{"formula": "CaH4SeO6", "sg": "C2/c, no. 15", "xc": "GGA-PBEsol", "E_form [eV per atom]": -1.4, "measured": "formation enthalpy = -407.9 kcal/mol (298 K)"}
{"formula": "titanium niobium germanide (Ti2NbGe2)", "sg": "P4/mbm, no. 127", "xc": "GGA-PBEsol", "DOS within ~0.2 eV of EF [states/eV per atom]": 0.490, "modulus of rigidity (Hill average) [GPa]": 98.39, "VRH-averaged elastic modulus E [GPa]": 244.8, "c11 [GPa]": 306.7, "c12 [GPa]": 114.5, "c13 [GPa]": 97.12}